Simulation summary

ligand redistribution TaH(CH3O)4(g) + BH3(g) → TaH2(CH3O)3(g) + BH2OCH3(g); r²SCAN-D4//ωB97X-D3(BJ) (remark: not checked against measurements); reaction enthalpy at 298 K -4.5 kJ/mol
h-BN, magnesium dopant on a boron site, at the measured lattice, charge 0, spin 1/2, about C1 symmetry, nucleus: N with 2 B at 1.42 to 1.43 Å and 1 Mg at 1.99 Å, with the most spin; HSE06; isotropic ¹⁴N hyperfine coupling a 50.0 MHz; axial ¹⁴N hyperfine coupling b (A∥ = a + 2b) 31.6 MHz; quadrupole coupling eQVzz/h of ¹⁴N 3.35 MHz; field-gradient asymmetry η 0.43; net spin on the atom (in its Voronoi cell) 0.611 electrons; net s spin on the atom (in its PAW sphere) 0.025 electrons
VN (P-6m2), Zn migration by the vacancy mechanism, on N's site, paired with a vacancy of N; r2SCAN (remark: a structure wasn't relaxed in its final electronic state); Bader charge of Zn (in the lowest state) -0.60 e; magnetic moment of Zn (in the lowest state) 0 μB; relaxation volume (in the lowest state) 11.7 Å³; shortest Zn-V distance (in the lowest state) 2.17 Å; shortest Zn-N distance (in the lowest state) 2.56 Å
a-In–Ga–Zn–O with cation ratio In:Ga:Zn = 1:2:1, In atom (bonded to 6 O; to 5 O without the defect; 3.80 Å from the defect) at interstitial H (charge -1; as a hydroxyl; nearest metals Zn at 2.3 Å, Zn at 2.4 Å, Zn at 2.6 Å, Ga at 2.8 Å and Ga at 3.5 Å); r2SCAN (remark: not checked against measurements; a learned potential made the glass; metals trap two of the electrons, and in HSE06 such forms are almost never as stable as charge +1; includes a lasting rearrangement of the glass; without the cell's charged background, about 0.2 eV higher per unit of positive charge; with the core hole its sign may differ); initial-state In 1s binding-energy shift (relative to its element's mean in the defect-free film) -0.21 eV; initial-state In 1s binding-energy shift (relative to the same atom without the defect) -0.54 eV
β-Ga2O3 (C2/m), Be on Ga's site next to Li on Ga's site, charge 0, spin 1/2, on the Ga site with 4 O at a mean 1.84 Å and the Ga site with 4 O at a mean 1.84 Å, about C1 symmetry, nucleus: Ga with 6 O at 1.94 to 2.09 Å, 3.23 Å from the atom with the most spin; PBEsol on HSE06 geometries (remark: the isotropic part lacks core polarization); isotropic ⁶⁹Ga hyperfine coupling a -20.5 MHz; axial ⁶⁹Ga hyperfine coupling b (A∥ = a + 2b) 0.33 MHz
hexagonal Ti (P63/mmc, no. 194), bound vacancy–phosphorus pair, vacancy creation plus P insertion from a P2 gas reservoir, P–Ti coordination number 12; r²SCAN+rVV10 on rescaled r²SCAN geometries (remark: not checked against measurements); solution energy (without zero-point energy) -2.99 eV; solution energy (with zero-point energy from r2SCAN) -2.98 eV
interstitial O in amorphous InGaZnO4 of low density (5.53 g/cm³); HSE06 (remark: a learned potential made the glass; not checked against measurements, and a related check on crystals missed); standard deviation over sites of the transition level above valence band (0/-2) 0.29 eV
nitrogen vacancy with added fluorine near the interface of pseudomorphic Al0.25Ga0.75N on GaN(0001), 1.0 Å into the Al0.25Ga0.75N from interface 1, the Ga face, (0001), of GaN against Al0.25Ga0.75N; TASK (remark: one site in one model; a metastable level in HSE06; the same calculation in HSE06 missed its lab check); transition level above valence band of GaN (+2/+1) 2.79 eV; transition level above valence band of GaN (+1/0) 2.23 eV
amorphous In-Zn oxide (In:Zn = 1:2), Zn atom (bonded to 4 O; to 5 O without the defect; 3.17 Å from the defect) at interstitial H (charge -1; as H on metal; nearest metals Zn at 1.8 Å, In at 1.9 Å, In at 2.3 Å, Zn at 2.8 Å and Zn at 3.2 Å); r2SCAN (remark: not checked against measurements; a learned potential made the glass; usually not the lowest form at this charge; includes a lasting rearrangement of the glass; without the cell's charged background, about 0.2 eV higher per unit of positive charge; with the core hole its sign may differ); initial-state Zn 1s binding-energy shift (relative to its element's mean in the defect-free film) 0.01 eV; initial-state Zn 1s binding-energy shift (relative to the same atom without the defect) 0.17 eV
aqueous cleavage of the Si-O bond of Si(OH)2-O in the ring Si(OH)2O(SiH2O)4 (a cluster model of SiO2) by OH⁻ with N(CH3)4⁺, 3 more waters included explicitly, 1 mol dm⁻³ etchant with its components already associated, proceeds associatively; r²SCAN-D4/SMD//B3LYP-D4 (remark: this method missed its lab check); Gibbs energy barrier at 25 °C (largest rise from the reactants or any minimum reached first) 63.8 kJ/mol; log10 of the Eyring rate per bond in s⁻¹ (25 °C, 1 mol/L of preassociated etchant) 1.6
wurtzite-structure AlN containing 16.7 at.% zinc and 16.7 at.% silicon relative to total cations, biaxially strained (+2%) (0001) film, single Al32Zn8Si8N48 SQS, coherent polarization reversal through the layered hexagonal phase; r2SCAN (remark: not checked against measurements); switching barrier 388.3 meV per formula unit; energy of the reversed state relative to the start, with the dopants left in place 0.0 meV per formula unit; spontaneous polarization (half the charge switched along c) 129.3 μC/cm²
surface reaction RuO4* → RuO3* + O* on the (110) face of CsCl-type RuSi with mixed Ru–Si termination and 4.1 preadsorbed N(CH3)2 per nm², A = 0.97 nm²; rev-vdW-DF2 (remark: this method missed its lab check on clean surfaces' barriers; the surface itself rearranges; the layer rearranges into a higher form than its reference, and a lower one may exist; an adsorbed state may be short-lived; only an estimate, as no saddle converged); activation barrier from the adsorbed reactant 1.10 eV
tetragonal Ta (P42/mnm, no. 136), substitutional chromium atom, most stable of the symmetry-inequivalent sites; optB86b-vdW on r²SCAN geometries; magnetic moment of Cr 0 μB
rhombohedral perovskite LaAlO3, ruthenium dopant on a lanthanum site; DD-RSH-CAM (remark: a further charge may be stable; a charge may not be stable); lowest stable charge -3 e
oxygen vacancy (V_O) in amorphous indium tin oxide with In:Sn = 9:1; HISS (remark: a learned potential made the glass; not checked against measurements; some of its traps are shallow in r2SCAN, and may ionise in a larger cell; leaves out sites that trap nothing; at some sites another trap is over 1 eV lower); standard deviation over sites of the transition level (+2/0) 0.49 eV; standard deviation over sites of the transition level (+2/0, after any downhill hop at each charge) 0.46 eV; standard deviation over sites of the transition level (+2/0, with both charges kept at one site) 0.46 eV
reaction Ni(tmeda)(C2H5)Cl* → Ni(tmeda)(C2H4)Cl* + H* on Ni(111), tmeda: tetramethylethylenediamine; optB88-vdW//rev-vdW-DF2 (remark: this method puts whole depositions too far uphill); reaction energy (each species adsorbed separately) -0.28 eV
SiH3N(CH3)2 adsorbed on the Si-terminated TaSi2(10-12) surface precovered with 11.8 Si atoms/nm², A = 1.53 nm²; rev-vdW-DF2; net Bader charge on the adsorbate -0.01 e; work function change on adsorption -1.26 eV; highest harmonic wavenumber of the adsorbate 3021 cm-1
amorphous In-Ga-Zn oxide (In:Ga:Zn = 1:1:2), O atom (bonded to 1 In and 2 Ga; 2.34 Å from the defect) at interstitial H (charge -1; as H on metal; nearest metals Ga at 1.7 Å, In at 1.9 Å, Zn at 2.8 Å, Zn at 2.9 Å and Zn at 3.2 Å); LAK on r²SCAN geometries (remark: such values missed their lab check; a learned potential made the glass; usually not the lowest form at this charge); quadrupole coupling C_Q of ¹⁷O 5.46 MHz
SiO2 on the polar planes of SiC (4H polytype, model 4), added P atom (bonded to 3 C at 1.89 Å; 0.6 Å into the 4H-SiC from the interface at the Si face (0001) of 4H-SiC) at a C dangling bond (backed by three C, a C on a Si site of the top layer) with P in place of the C (charge 0; 0.6 Å into the 4H-SiC from the interface at the Si face (0001) of 4H-SiC) in a stack; HSE06 ΔSCF (remark: atoms' shifts narrowly missed their lab check; one small model of the interface); core-level P 2p3/2 binding energy (from the valence band maximum of 4H-SiC, calibrated to one measured line) 128.58 eV
cubic Y2O3, vacancy–hafnium complex (V_{O}–Hf_{Y}), charge +1, on the Y site with 6 O at 2.25 to 2.33 Å, atom: Hf with 5 O at 2.07 to 2.19 Å, part of the defect; PBEsol ΔSCF on r²SCAN geometries (remark: such values missed their lab check, which had only other elements; the frozen core may make Hf's shifts 10 to 20% too large); core-level Hf 4f binding-energy shift (relative to Hf on Y's site at charge +1) -0.56 eV
SiH3SiHSiH3 adsorbed on Si-terminated NiSi2(111) precovered with 15.6 Ni per nm², 1.15 nm² cell; rev-vdW-DF2 (remark: the surface itself rearranges; an adsorbate has partly split; an adsorbed state may be short-lived); net Bader charge on the adsorbate 0.39 e; work function change on adsorption -0.31 eV; highest harmonic wavenumber of the adsorbate 2174 cm-1
Ru(C6H6)(chd) adsorbed on Al-terminated RuAl(100) precovered with 16.1 H per nm², 1.61 nm² cell, chd: 1,3-cyclohexadiene; rev-vdW-DF2 (remark: this method missed its lab check on clean surfaces); adsorption energy (negative if bound) -1.73 eV
Si–Co–Si-terminated CoSi2(111) dosed from the pristine state to 3.6 adsorbed F per nm², removal of one surface atom as CoF3(g), cell area 1.10 nm²; r²SCAN+rVV10 (remark: not checked against measurements; an upper bound); removal energy (at the easiest site found, with any ligands taken from the surface) 8.10 eV
reaction Ir(CH2CHCH2)(CO)3(g) + 19/4 O2(g) → Ir(s) + 6 CO2(g) + 2 H2(g) + 1/2 H2O(g); ωB97M(2) with measured sublimation enthalpies (remark: the same calculation in ωB97M-V missed its lab check); reaction enthalpy at 298 K -20.75 eV